{"formula": "sapphire (aluminum oxide)", "case": "As_Al, charge -3, spin 1/2, about C1 symmetry, nucleus: Al with 6 O at 1.83 to 1.98 Å, 4.56 Å from the atom with the most spin", "xc": "r²SCAN on HSE06 geometries", "remark": "this charge is never the stable one; the isotropic part lacks core polarization", "isotropic ²⁷Al HFCC [MHz]": 25.1, "²⁷Al anisotropic hyperfine constant b (A∥ = a + 2b) [MHz]": 1.35}
{"formula": "wurtzite AlN", "sg": "P63mc", "case": "C on N's site next to a vacancy of N, charge -1, spin 1/2, about Cs symmetry, nucleus: Al with 4 N at 1.87 to 1.89 Å, 5.95 Å from the atom with the most spin", "xc": "r²SCAN on HSE06 geometries", "remark": "the isotropic part lacks core polarization", "isotropic ²⁷Al HFCC [MHz]": 22.1, "²⁷Al anisotropic hyperfine constant b (A∥ = a + 2b) [MHz]": 1.81}